Calculated properties

## WSi2 [I4/mmm], free-standing 2.95 nm thick (110) film, 13 atomic layers
PBEsol on rescaled r2SCAN geometries results
remark: not checked against measurements
formation energy per atom relative to the parent bulk crystal at 0 K: 0.145 eV/atom
surface excess energy based on nominal area at 0 K: 2.56 J m⁻²

## rhenium [P6_3/mmc, No. 194], freestanding 2.23-nm-thick (0001)-oriented thin film, thickness of 10 atomic planes
PBEsol on rescaled r2SCAN geometries results
remark: not checked against measurements
formation energy per atom relative to the parent bulk crystal at 0 K: 0.243 eV/atom
surface excess energy based on nominal area at 0 K: 2.97 J m⁻²

## tantalum carbide [Fm-3m, No. 225], freestanding 1.11-nm-thick (110)-oriented thin film, thickness of 7 atomic planes
RPBE on rescaled r2SCAN geometries results
remark: not checked against measurements
formation energy per atom relative to the parent bulk crystal at 0 K: 0.380 eV/atom
surface excess energy based on nominal area at 0 K: 2.98 J m⁻²

## Al3Hf [I4/mmm, No. 139], freestanding [100]-oriented nanowire, 1.49 nm in diameter,, D0_22, 40-atom repeat unit (Al30Hf10)
RPBE on rescaled r2SCAN geometries results
remark: not checked against measurements; partly reconstructed from the ideal cut
formation energy per atom relative to the parent bulk crystal at 0 K: 0.521 eV/atom
surface excess energy based on nominal area at 0 K: 1.78 J m⁻²

## titanium disilicide [Fddd, No. 70], freestanding [100]-oriented nanowire, 2.03 nm in diameter,, a < b < c setting, 111 atoms per wire unit cell, composition Ti37Si74
PBEsol on rescaled r2SCAN geometries results
remark: not checked against measurements
formation energy per atom relative to the parent bulk crystal at 0 K: 0.373 eV/atom
surface excess energy based on nominal area at 0 K: 2.19 J m⁻²

## AuAl2 [Fm-3m], free-standing 1.06 nm thick (110) film, 5 atomic layers
r2SCAN results
remark: not checked against measurements
formation energy per atom relative to the parent bulk crystal at 0 K: 0.285 eV/atom
surface excess energy based on nominal area at 0 K: 1.35 J m⁻²

## titanium trialuminide [I4/mmm, No. 139], freestanding [110]-oriented nanowire, 0.94 nm in diameter,, D0_22, 24-atom repeat unit (Al18Ti6)
RPBE on rescaled r2SCAN geometries results
remark: not checked against measurements
formation energy per atom relative to the parent bulk crystal at 0 K: 0.669 eV/atom
surface excess energy based on nominal area at 0 K: 1.57 J m⁻²

## cobalt [Fm-3m, No. 225], freestanding [110]-oriented nanowire, 0.99 nm in diameter,, 18 atoms per unit cell
PBEsol results
remark: not checked against measurements
formation energy per atom relative to the parent bulk crystal at 0 K: 0.752 eV/atom
surface excess energy based on nominal area at 0 K: 2.86 J m⁻²

## Os2Al3 [I4/mmm, No. 139], freestanding [100]-oriented nanowire, 0.63 nm in diameter,, 7-atom Al4Os3 repeat unit
RPBE on rescaled r2SCAN geometries results
remark: not checked against measurements
energy per atom relative to the bulk crystal at 0 K (excess atoms referenced to Os metal): 1.423 eV/atom
excess energy per unit nominal surface area at 0 K with metallic osmium as the reference for surplus atoms: 2.55 J m⁻²

## triniobium aluminide [Pm-3n, No. 223], freestanding [100]-oriented nanowire, 0.83 nm in diameter,, 16-atom Al4Nb12 repeat unit
r2SCAN results
remark: not checked against measurements; magnetic here, unlike the bulk, perhaps spuriously
formation energy per atom relative to the parent bulk crystal at 0 K: 1.269 eV/atom
surface excess energy based on nominal area at 0 K: 2.39 J m⁻²

## Pd2Al3 [P-3m1, No. 164], freestanding [0001]-oriented nanowire, 1.25 nm in diameter,, 40-atom Al24Pd16 repeat unit
r2SCAN results
remark: not checked against measurements
formation energy per atom relative to the parent bulk crystal at 0 K: 0.511 eV/atom
surface excess energy based on nominal area at 0 K: 1.61 J m⁻²

## ZrN [Fm-3m], free-standing 3.04 nm thick (111) film, 23 atomic layers, both faces Zr-terminated
r2SCAN results
remark: not checked against measurements; magnetic here, unlike the bulk, perhaps spuriously
energy per atom relative to the bulk crystal at 0 K (excess atoms referenced to Zr metal): 0.088 eV/atom
excess energy per unit nominal surface area at 0 K with metallic zirconium as the reference for surplus atoms: 1.78 J m⁻²

## zirconium trialuminide [I4/mmm, No. 139], freestanding [100]-oriented nanowire, 0.62 nm in diameter,, D0_23, 7-atom axial repeat (Al5Zr2)
r2SCAN results
remark: not checked against measurements; magnetic here, unlike the bulk, perhaps spuriously
energy per atom relative to the bulk crystal at 0 K (excess atoms referenced to Zr metal): 1.422 eV/atom
excess energy per unit nominal surface area at 0 K with metallic zirconium as the reference for surplus atoms: 2.05 J m⁻²